L12 TiPt3 by WC → optical reflectivity at a wavelength of 589 nm 60.91 %, n(589 nm) 5.477, imaginary part of the refractive index at 589 nm 3.753, n(193 nm) 1.416, imaginary part of the refractive index at 193 nm 1.856
SrGeZnSb2 (Cmc21) by GGA-PBEsol → optical reflectivity at a wavelength of 589 nm 55.10 %, n(589 nm) 3.889, imaginary part of the refractive index at 589 nm 3.278, n(193 nm) 0.653, imaginary part of the refractive index at 193 nm 2.119
Al2NP (R3m), +1.6% biaxial strain in the (10-10) plane by LDA → optical reflectivity at a wavelength of 589 nm 25.08 %, n(589 nm) 2.994, imaginary part of the refractive index at 589 nm 0.181, n(193 nm) 2.150, imaginary part of the refractive index at 193 nm 2.243
TiNi3 (Pmmn) by r²SCAN+rVV10 → optical reflectivity at a wavelength of 589 nm 58.16 %, n(589 nm) 4.306, imaginary part of the refractive index at 589 nm 3.607, n(193 nm) 0.817, imaginary part of the refractive index at 193 nm 1.994
Rh8CuNi (P4/mmm) by GGA-PBEsol → optical reflectivity at a wavelength of 589 nm 80.03 %, n(589 nm) 2.136, n(193 nm) 0.758, imaginary part of the refractive index at 193 nm 2.018
intermetallic Co3GaAl2 (#139), I4/mmm configuration, 56% heteroatomic pairs by r²SCAN → optical reflectivity at a wavelength of 589 nm 48.60 %, n(589 nm) 2.677, imaginary part of the refractive index at 589 nm 2.704, n(193 nm) 2.664, imaginary part of the refractive index at 193 nm 2.054
antifluorite Mg2Ge (Fm-3m), +2% uniaxial strain along [001] by PBEsol+D3(BJ) → optical reflectivity at a wavelength of 589 nm 52.35 %, n(589 nm) 5.894, imaginary part of the refractive index at 589 nm 1.398, n(193 nm) 0.439, imaginary part of the refractive index at 193 nm 2.119 [observed: unstrained Mg2Ge (Fm-3m): refractive index = 3.9 (at 550 nm, approximate value)]
HfZr2PtAu2Al3 (#38) by rSCAN → optical reflectivity at a wavelength of 589 nm 51.47 %, n(589 nm) 3.578, imaginary part of the refractive index at 589 nm 2.921, n(193 nm) 1.930, imaginary part of the refractive index at 193 nm 2.128
intermetallic Mg6Rh2Pt (#164), (0001) in-plane biaxial strain of +2% by GGA-PBEsol → optical reflectivity at a wavelength of 589 nm 54.07 %, n(589 nm) 2.459, imaginary part of the refractive index at 589 nm 3.074, imaginary part of the refractive index at 193 nm 1.502
manganese boride Mn3B (#62), keeping the Mn3C lattice by GGA-PBEsol → optical reflectivity at a wavelength of 589 nm 66.34 %, n(589 nm) 4.107, imaginary part of the refractive index at 589 nm 4.767, n(193 nm) 1.083, imaginary part of the refractive index at 193 nm 2.360
In4Al2NAs5 (#156), 3 GPa by GGA-PBEsol → optical reflectivity at a wavelength of 589 nm 34.38 %, n(589 nm) 3.775, imaginary part of the refractive index at 589 nm 0.456, n(193 nm) 1.284, imaginary part of the refractive index at 193 nm 2.396
Mn3Ta5 (P4/mmm) by r²SCAN → optical reflectivity at a wavelength of 589 nm 59.73 %, n(589 nm) 4.974, n(193 nm) 1.710, imaginary part of the refractive index at 193 nm 2.889
ZnO2 (Pa-3), +2% uniaxial strain along [110] by r²SCAN → optical reflectivity at a wavelength of 589 nm 11.12 %, n(589 nm) 2.000, imaginary part of the refractive index at 589 nm 0.000, n(193 nm) 2.428, imaginary part of the refractive index at 193 nm 0.328
AuGeSb (#216) by r²SCAN → optical reflectivity at a wavelength of 589 nm 65.36 %, n(589 nm) 3.006, imaginary part of the refractive index at 589 nm 4.320, imaginary part of the refractive index at 193 nm 2.232
mercury(II) molybdate (#13) by GGA-PBEsol (remark: doubtful: two programs disagree under PBEsol) → optical reflectivity at a wavelength of 589 nm 28.74 %
Sn5SSe4 (C2/m), at 6 GPa by LDA → optical reflectivity at a wavelength of 589 nm 67.64 %, n(589 nm) 4.588, imaginary part of the refractive index at 589 nm 5.048, n(193 nm) 1.071, imaginary part of the refractive index at 193 nm 1.822